Formula & System & Theory & Remark & Result \\
\hline
an O vacancy with added 2 H near the interface of amorphous Al2O3 on amorphous InGaZnO4 & 2.4 Å into the amorphous InGaZnO4 from interface 1 & HSE06 & one site in one model & net magnetic moment (spin only) in charge state +2 0.00 μ_B \\
extra hydrogen atom in an interstitial position near the boundary between HfO$_2$/SiO$_2$ and the (001) face of Si$_{0.75}$Ge$_{0.25}$ strained to match silicon & 0.6 Å into the amorphous SiO2 from interface 4, the lower (001) face of Si0.75Ge0.25 against SiO2, bonded to 2 Si at charge +1, bonded to 1 Si at charge -1 & HSE06 & one site in one model & net magnetic moment (spin only) in charge state 0 1 μ_B; shortest bond length of the H atom, to Si, charge state 0 1.481 Å; atomic charge of H in the intrinsic atomic orbital basis, charge state 0 -0.12 e; highest Hirshfeld atomic spin density, on Ge, q = 0 0.44 μ_B \\
Ga vacancy near the interface of Al2O3 on GaN(0001) & 4.2 Å deep in GaN from interface 2, the N-polar (000$\bar{1}$) face of GaN in contact with Al$_2$O$_3$, 4-fold N coordinated & HSE06 & one site in one model; the defect moves or rebonds away from this site & net magnetic moment (spin only) in charge state +2 1 μ_B; R$_{min}$(N-N) across the vacancy (charge +2) 1.43 Å; highest Hirshfeld atomic spin density, on N, q = +2 0.59 μ_B \\
an O vacancy with added H near the interface of amorphous HfO2 on amorphous InGaZnO4 & 1.0 Å into the amorphous InGaZnO4 from interface 1 & HSE06 & one site in one model & net magnetic moment (spin only) in charge state 0 1 μ_B; shortest bond length of the H atom, to In, charge state 0 1.879 Å; atomic charge of H in the intrinsic atomic orbital basis, charge state 0 -0.27 e; highest Hirshfeld atomic spin density, on In, q = 0 0.37 μ_B \\
Ga dangling bond (backed by three N) with Si in place of the Ga near the interface of SiO2 on the polar faces of Al0.25Ga0.75N & 0.6 Å from interface 1 on the Al$_{0.25}$Ga$_{0.75}$N side, metal-face Al$_{0.25}$Ga$_{0.75}$N(0001) in contact with SiO$_2$ & HSE06 & one site in one model & net magnetic moment (spin only) in charge state +1 1 μ_B; shortest bond length of the Si atom, to N, charge state +1 1.777 Å; atomic charge of Si in the intrinsic atomic orbital basis, charge state +1 1.12 e; highest Hirshfeld atomic spin density, on Si, q = +1 0.58 μ_B \\
near-interface oxygen vacancy in the a-HfO$_2$/a-In$_2$O$_3$ stack with 2 La substituted for 2 Hf next to the vacancy & at a depth of 1.0 Å in amorphous HfO$_2$ from interface 1 & HSE06 & one site in one model & net magnetic moment (spin only) in charge state +1 1 μ_B; highest Hirshfeld atomic spin density, on O, q = +1 0.60 μ_B \\
one Ne atom on free-standing monolayer h-BN with a ten-atom hole (two fused rings) whose 8 rim atoms each carry one H & the relaxed defect's two sides differ, and one is called the upper, in its physisorption well on the upper side & r2SCAN+rVV10 & - & total spin magnetic moment 0.00 μ_B \\
an N vacancy near the interface of Si3N4 on Si(111) & 3.6 Å into the amorphous Si3N4 from interface 2, at a site bonded to 3 Si & HSE06 & one site in one model & net magnetic moment (spin only) in charge state -1 0.00 μ_B; R$_{min}$(Si-Si) across the vacancy (charge -1) 2.59 Å \\
a Si dangling bond (backed by two Si and one O) near the interface of HfO2/SiO2 on Si(001) (model 2) & 0.6 Å into the Si from interface 1, the upper (001) face of Si against SiO2 & HSE06 & one site in one model & net magnetic moment (spin only) in charge state -1 0.00 μ_B; shortest bond length of the Si atom, to O, charge state -1 1.72 Å; atomic charge of Si in the intrinsic atomic orbital basis, charge state -1 0.17 e \\
I_Te in free-standing monolayer 2H-MoTe$_2$ & - & HSE06 & the spin is unsure; may be a broken-symmetry spin state; such sites, shapes and spins missed their lab check & total spin magnetization for charge state -1 2 μ_B \\
As dangling bond (backed by one As, one Ga and one In) with added H near the interface of Al2O3 on As-terminated In0.5Ga0.5As(001) & 0.9 Å inside the In$_{0.5}$Ga$_{0.5}$As from interface 1, where its top As-terminated (001) surface meets Al$_2$O$_3$ & HSE06 & one site in one model; the defect moves or rebonds away from this site & net magnetic moment (spin only) in charge state -1 1 μ_B; highest Hirshfeld atomic spin density, on As, q = -1 0.68 μ_B \\
regular Hf atom (as a self-trapping site) near the interface of amorphous HfO2 on amorphous SiO2 & at a depth of 1.7 Å in amorphous HfO$_2$ from interface 1, 6-fold coordinated by O & HSE06 & one site in one model & net magnetic moment (spin only) in charge state -2 0.00 μ_B \\
Ge3≡Ge• center with its central Ge replaced by N near the interface between Al$_2$O$_3$ and Ge(001) & 0.3 Å below the upper Al$_2$O$_3$/Ge(001) interface (interface 1), in the Ge & HSE06 & one site in one model & net magnetic moment (spin only) in charge state +1 1 μ_B; shortest bond length of the N atom, to Ge, charge state +1 1.897 Å; atomic charge of N in the intrinsic atomic orbital basis, charge state +1 -0.83 e; highest Hirshfeld atomic spin density, on Ge, q = +1 0.24 μ_B \\
S on Se's site in free-standing monolayer 1T-HfSe2 & - & HSE06 & such sites, shapes and spins missed their lab check & total spin magnetization for charge state 0 0.0 μ_B; S–Hf bond length to the nearest neighbor (q = 0) 2.55 Å; Bader charge on S (q = 0) -1.17 e \\
Si vacancy close to the SiO$_2$/strained Si$_{0.75}$Ge$_{0.25}$(001) interface (in-plane lattice constant of Si) & at a depth of 8.9 Å in the Si$_{0.75}$Ge$_{0.25}$ from interface 2, with 1 Ge + 3 Si as nearest neighbors & HSE06 & one site in one model & net magnetic moment (spin only) in charge state -2 0.00 μ_B; R$_{min}$(Si-Si) across the vacancy (charge -2) 2.55 Å \\
Cl_Bi point defect in suspended monolayer BiOCl & - & HSE06 & such sites, shapes and spins missed their lab check & total spin magnetization for charge state +2 0.0 μ_B; total spin magnetization for charge state +1 1 μ_B; total spin magnetization for charge state 0 0.0 μ_B; total spin magnetization for charge state -1 1 μ_B; total spin magnetization for charge state -2 0.0 μ_B \\
one O atom on free-standing monolayer h-BN with a single B vacancy & at the transition state for passing through & RPBE-D3(0) on r2SCAN+rVV10 geometries & a lower path may be missing & total spin magnetic moment 1 μ_B \\
Ga dangling bond (backed by three N) with Ge in place of the Ga near the interface of Al2SiO5 on GaN(0001) & interface 1 (Al$_2$SiO$_5$ on Ga-polar GaN(0001)), 0.8 Å into the GaN & HSE06 & one site in one model & net magnetic moment (spin only) in charge state +2 0.00 μ_B; shortest bond length of the Ge atom, to N, charge state +2 1.801 Å; atomic charge of Ge in the intrinsic atomic orbital basis, charge state +2 1.33 e \\
Si3≡Si• center with its central Si replaced by P near the interface between Al$_2$O$_3$ and Si(001) & 0.9 Å below the upper Al$_2$O$_3$/Si(001) interface (interface 1), in the Si & HSE06 & one site in one model & net magnetic moment (spin only) in charge state 0 0.00 μ_B; shortest bond length of the P atom, to Si, charge state 0 2.275 Å; atomic charge of P in the intrinsic atomic orbital basis, charge state 0 -0.21 e \\
free-standing single layer of 1T-ZrSe$_2$ with one adsorbed chlorine atom & - & HSE06 & a carrier spreads over the cell; such sites, shapes and spins missed their lab check & total spin magnetization for charge state 0 1 μ_B; Cl–Zr bond length to the nearest neighbor (q = 0) 2.43 Å; height of chlorine above the surface atomic plane of the 2D layer (charge state 0) 1.72 Å; Bader charge on Cl (q = 0) -0.61 e \\
a Si vacancy near the interface of SiO2 on the polar faces of 4H-SiC & 3.2 Å into the 4H-SiC from interface 1, the Si face, (0001), of 4H-SiC against SiO2, at a site bonded to 4 C & HSE06 & one site in one model & net magnetic moment (spin only) in charge state -2 2 μ_B; R$_{min}$(C-C) across the vacancy (charge -2) 3.33 Å; highest Hirshfeld atomic spin density, on C, q = -2 0.45 μ_B \\
Cr on W's site in free-standing monolayer 2H-WSe2 & - & HSE06 & such sites, shapes and spins missed their lab check & total spin magnetization for charge state -2 2 μ_B; Cr–Se bond length to the nearest neighbor (q = -2) 2.46 Å; Bader charge on Cr (q = -2) 1.14 e \\
Au_Se point defect in suspended monolayer InSe & - & HSE06 & such sites, shapes and spins missed their lab check & total spin magnetization for charge state +1 0.0 μ_B; Au–In bond length to the nearest neighbor (q = +1) 2.77 Å; Bader charge on Au (q = +1) -0.43 e; total spin magnetization for charge state 0 1 μ_B; Au–In bond length to the nearest neighbor (q = 0) 2.67 Å; Bader charge on Au (q = 0) -0.55 e \\
interstitial H near the a-HfO$_2$/a-InGa$_3$Zn$_2$O$_8$ interface & on the a-HfO$_2$ side, 3.8 Å from interface 2, bonds: 1 O at charge +1, 3 Hf at charge -1 & HSE06 & one site in one model & net magnetic moment (spin only) in charge state -1 0.00 μ_B; shortest bond length of the H atom, to Hf, charge state -1 2.031 Å; atomic charge of H in the intrinsic atomic orbital basis, charge state -1 -0.34 e \\
Cl on the Se sublattice in 2D Janus WSSe (2H, free-standing monolayer) & - & HSE06 & such sites, shapes and spins missed their lab check & total spin magnetization for charge state +1 0.0 μ_B; Cl–W bond length to the nearest neighbor (q = +1) 2.44 Å; Bader charge on Cl (q = +1) -0.57 e; total spin magnetization for charge state 0 1 μ_B; Cl–W bond length to the nearest neighbor (q = 0) 2.47 Å; Bader charge on Cl (q = 0) -0.59 e \\
a Ge dangling bond (backed by three Ge) near the interface of GeO2 on Ge(001) & 1.4 Å into the Ge from interface 2 & HSE06 & one site in one model & net magnetic moment (spin only) in charge state +1 0.00 μ_B; closest-neighbor bond length of the Ge atom, to another Ge, charge state +1 2.48 Å; atomic charge of Ge in the intrinsic atomic orbital basis, charge state +1 0.35 e \\
V_O–2H complex near the interface of a-Al$_2$O$_3$ on a-InGa$_3$Zn$_2$O$_8$ & at a depth of 5.2 Å in amorphous Al$_2$O$_3$ from interface 1 & HSE06 & one site in one model & net magnetic moment (spin only) in charge state +2 0.00 μ_B \\
N on O's site with added H near the interface of amorphous HfO2 on amorphous InGaZn4O7 & 2.7 Å into the amorphous InGaZn4O7 from interface 1 & HSE06 & one site in one model & net magnetic moment (spin only) in charge state 0 0.00 μ_B \\
V_O near the HfO$_2$/Si(001) interface & HfO$_2$ on the top face of Si(001), site bonded to 4 Hf in the amorphous HfO$_2$, 3.8 Å from interface 1 & HSE06 & one site in one model & net magnetic moment (spin only) in charge state 0 0.00 μ_B; R$_{min}$(Hf-Hf) across the vacancy (charge 0) 3.25 Å \\
Si(001)/SiO$_2$ interface, model 3 & Si dangling bond (backed by three Si, a centre of the Pb family) with N in place of the Si near the interface, 0.9 Å deep in Si, measured from interface 1 & HSE06 & one site in one model & net magnetic moment (spin only) in charge state 0 0.00 μ_B; shortest bond length of the N atom, to Si, charge state 0 1.761 Å; atomic charge of N in the intrinsic atomic orbital basis, charge state 0 -1.01 e \\
V_O near the Si$_4$O$_5$N$_2$/Si(001) interface & at a depth of 4.8 Å in amorphous Si$_4$O$_5$N$_2$ from interface 2, 2-fold coordinated by Si & HSE06 & one site in one model & net magnetic moment (spin only) in charge state 0 0.00 μ_B; R$_{min}$(Si-Si) across the vacancy (charge 0) 2.52 Å \\
V_O + N near the interface of a-Al$_2$O$_3$ on a-In$_3$GaZn$_2$O$_8$ & at a depth of 6.7 Å in amorphous In$_3$GaZn$_2$O$_8$ from interface 2 & HSE06 & one site in one model & net magnetic moment (spin only) in charge state +1 0.00 μ_B; shortest bond length of the N atom, to O, charge state +1 1.469 Å; atomic charge of N in the intrinsic atomic orbital basis, charge state +1 -0.56 e \\